cubic LuH2, V_H⁰, 24-atom supercell
functional: DFT (PBE)
near-Fermi-level density of states (DOS, window half-width ≈ 0.4 eV): 0.234 states/eV per atom

SrCaCu3O5 in No. 44
functional: WC
remark: doubtful
near-Fermi-level density of states (DOS, window half-width ≈ 0.4 eV): 0.412 states/eV per atom

ZrWC2 in No. 166, vanadium at the zirconium position, 1 out of 7
functional: DFT-LDA
near-Fermi-level density of states (DOS, window half-width ≈ 0.4 eV): 0.357 states/eV per atom

BaCdAlSi2 in P3m1, neutral Cd vacancy, 30-atom cell
functional: AM05
near-Fermi-level density of states (DOS, window half-width ≈ 0.4 eV): 0.355 states/eV per atom

Nb2N in No. 164
functional: DFT (PBE)
near-Fermi-level density of states (DOS, window half-width ≈ 0.4 eV): 0.463 states/eV per atom

Zr3NbC4 in R-3m
functional: DFT (PBE)
near-Fermi-level density of states (DOS, window half-width ≈ 0.4 eV): 0.240 states/eV per atom

ordered Ta0.5Nb0.5As0.25P0.75 in No. 5, Hf_Nb (site 1 of 2), 25% Hf substitution
functional: r2SCAN meta-GGA
remark: doubtful
near-Fermi-level density of states (DOS, window half-width ≈ 0.4 eV): 0.282 states/eV per atom

SrInAl2As in P3m1
functional: DFT (PBEsol)
near-Fermi-level density of states (DOS, window half-width ≈ 0.4 eV): 0.377 states/eV per atom

TaW3S7Se in No. 156
functional: rev-vdW-DF2
near-Fermi-level density of states (DOS, window half-width ≈ 0.4 eV): 0.178 states/eV per atom

CoAuSi2 in Pmn21
functional: PBE+rVV10L
near-Fermi-level density of states (DOS, window half-width ≈ 0.4 eV): 0.369 states/eV per atom

HfZrMoN3 in No. 156, V_Zr⁰ (site 1 of 2), 48-atom supercell
functional: optB88-vdW
near-Fermi-level density of states (DOS, window half-width ≈ 0.4 eV): 0.382 states/eV per atom

ordered Hf0.5Zr0.5C in No. 166, O_C, 1 out of 14
functional: SCAN
near-Fermi-level density of states (DOS, window half-width ≈ 0.4 eV): 0.138 states/eV per atom

BiSbTe3 in Cm
functional: r2SCAN+D3(BJ)
remark: doubtful: the average over energy may be far from the value at the Fermi level itself, and can even change the other way
near-Fermi-level density of states (DOS, window half-width ≈ 0.4 eV): 0.055 states/eV per atom

Ta3Nb4VC2N6 in Cm
functional: r2SCAN+SOC
near-Fermi-level density of states (DOS, window half-width ≈ 0.4 eV): 0.349 states/eV per atom

GeGa2Sb2Te7 in No. 156, V_Te⁰ (site 1 of 7), 36-atom supercell
functional: r2SCAN meta-GGA
remark: doubtful: the average over energy may be far from the value at the Fermi level itself, and can even change the other way
near-Fermi-level density of states (DOS, window half-width ≈ 0.4 eV): 0.297 states/eV per atom

SrAg2Sn2 in No. 139, V_Sn⁰, 25-atom supercell
functional: DFT (PBE)
near-Fermi-level density of states (DOS, window half-width ≈ 0.4 eV): 0.464 states/eV per atom

OsAgS3 in No. 161, W_Os, 1 out of 6
functional: DFT (PBE)
near-Fermi-level density of states (DOS, window half-width ≈ 0.4 eV): 0.646 states/eV per atom

ScRu in R-3m
functional: DFT (PBE)
near-Fermi-level density of states (DOS, window half-width ≈ 0.4 eV): 0.889 states/eV per atom
directionally averaged bare plasma frequency: 7.348 eV
ω_p (basal plane): 7.344 eV
c-axis unscreened plasma energy: 7.357 eV
⟨ρλ⟩ (orientational average): 6.353 10⁻¹⁶ Ω m²
basal-plane ρλ: 6.364 10⁻¹⁶ Ω m²

Ta3W5 in No. 47
functional: r2SCAN meta-GGA
near-Fermi-level density of states (DOS, window half-width ≈ 0.4 eV): 0.556 states/eV per atom

Ti2CuAl in No. 47, Al_Cu⁰, 32-atom supercell
functional: r2SCAN meta-GGA
near-Fermi-level density of states (DOS, window half-width ≈ 0.4 eV): 0.823 states/eV per atom

Sn2GeC in No. 115
functional: DFT (PBE)
near-Fermi-level density of states (DOS, window half-width ≈ 0.4 eV): 0.212 states/eV per atom
alloy formation enthalpy from the F-43m parent compounds SnGe and SnC: 244.4 meV per atom

ordered W0.375Mo0.625N in No. 187
functional: r2SCAN meta-GGA
near-Fermi-level density of states (DOS, window half-width ≈ 0.4 eV): 0.363 states/eV per atom

Pt9AuHg2P2 in No. 8, distant dopant pair
functional: r2SCAN meta-GGA
near-Fermi-level density of states (DOS, window half-width ≈ 0.4 eV): 0.319 states/eV per atom
E(pair) − E(isolated defects): 0.434 eV

TiTaMo4 in No. 38, Mo_Ta⁰, 36-atom supercell
functional: r2SCAN meta-GGA
near-Fermi-level density of states (DOS, window half-width ≈ 0.4 eV): 0.667 states/eV per atom